At the DD-PBE0 level, H_i in a-In-Zn-O (In:Zn = 1:5) (averaged over sites) (remark: a learned potential made the glass; not checked against measurements; some of its traps are shallow in r2SCAN, and may ionise in a larger cell) shows an energy as a hydroxyl beside two trapped electrons less that as a hydride (charge -1) of -0.18 eV. According to HSE06 (relaxed in HSE06), H_i in a-In-Zn-O (In:Zn = 1:2) (averaged over sites) (remark: a learned potential made the glass; not checked against measurements; some of its traps are shallow in r2SCAN, and may ionise in a larger cell) has an energy as a hydroxyl beside two trapped electrons less that as a hydride (charge -1) of -0.28 eV. At the HSE06 level, interstitial H in amorphous InGaZnO4 (cooled at 3 K/ps) (mean over sites) (remark: a learned potential made the glass; not checked against measurements; some of its traps are shallow in r2SCAN, and may ionise in a larger cell) shows an energy as a hydroxyl beside two trapped electrons less that as a hydride (charge -1) of -0.29 eV. At the HSE06 (relaxed in HSE06) level, H_i in a-Ga-Zn-O (Ga:Zn = 1:5) (averaged over sites) (remark: a learned potential made the glass; not checked against measurements; some of its traps are shallow in r2SCAN, and may ionise in a larger cell) shows an energy as a hydroxyl beside two trapped electrons less that as a hydride (charge -1) of -0.06 eV.